DFT results

Hf4RhZn (No. 123) / PET-MAD-S 1.6 (machine-learned potential) / heat of formation: -0.43 eV atom⁻¹
ordered MgSn0.5Si0.5As2 (No. 82) / PET-OMAD-S (machine-learned potential) / heat of formation: -0.27 eV atom⁻¹
AgSi2P3 (No. 44) / MS-PBEl (remark: doubtful: it includes the strain energy of another functional's geometry) / heat of formation: -0.11 eV atom⁻¹
LiC2N3 (No. 63) / rVV10 / heat of formation: -0.19 eV atom⁻¹
CaLa2Te3 (P-3m1) / r2SCAN+rVV10 / heat of formation: -1.86 eV atom⁻¹
Hf2NbCN2 (Imm2) / rMS-RPBEl (remark: doubtful: it includes the strain energy of another functional's geometry) / heat of formation: -1.25 eV atom⁻¹
HfRhNiCu (No. 47) / MACE-MPA-0 (machine-learned potential) / heat of formation: -0.58 eV atom⁻¹
AgCuTlInSe4 (No. 82) / LDA / heat of formation: -0.28 eV atom⁻¹
ordered Cr3Al0.5Ga0.5N (No. 225) / PET-OMat-S (machine-learned potential) / heat of formation: -0.30 eV atom⁻¹
MgHf2Ir (No. 225) / HSE (remark: doubtful: it includes the strain energy of another functional's geometry) / heat of formation: -0.39 eV atom⁻¹
CdZn4Se5 (I-4m2) / PET-MAD-S 1.6 (machine-learned potential) / heat of formation: -0.84 eV atom⁻¹
CuY2ScN (No. 123) / vdW-DF2 / heat of formation: -0.82 eV atom⁻¹
Li2GeN2 (I4/mmm) / r²SCAN / heat of formation: -0.13 eV atom⁻¹
As2Te2Se (No. 71) / vdW-DF-cx / heat of formation: 0.02 eV atom⁻¹
TaMoSi (No. 189) / GGA-PBEsol / heat of formation: -0.58 eV atom⁻¹
CaPdRuGe2 (I-4m2) / PET-OMat-S (machine-learned potential) / heat of formation: -0.61 eV atom⁻¹